First-principles data

Compound; Symmetry; Case; Functional; Remark; E_surf [J/m^2]
ZrNi4Si2; P4_2/mnm; (301) facet, nonmagnetic calculation; r2SCAN meta-GGA; -; 2.4
Sc6Ta2C7; Fm-3m; (311) surface; DFT-LDA; -; 2.2
Ba2BiRuO6; P6_3/mmc; (11-20) facet; r2SCAN meta-GGA; perhaps lowered by a distortion; 0.6
Cu3NiO6; Cmmm; (241) surface; r2SCAN meta-GGA; perhaps lowered by a distortion; 1.0
CsCa3Ge4; Pmmn; (001) surface; r2SCAN meta-GGA; -; 0.0
SmAlO3 perovskite; -; (001) facet; r2SCAN meta-GGA; -; 1.8
CoRuGa2; Fm-3m; (110) facet; r2SCAN meta-GGA; -; 1.7
YPd4Cu6Au2; Immm; (110) surface; r2SCAN meta-GGA; -; 1.4
Ti2BN; P63mc; (0001) surface; r2SCAN meta-GGA; -; 2.4
Ag2S; Pn-3m; (221) facet; r2SCAN meta-GGA; -; 0.2
CrTe7O16; P1; (1-10) facet; r2SCAN meta-GGA; -; 0.5
Al3AsS3; Cmc2_1; (100) facet; r2SCAN meta-GGA; -; 0.6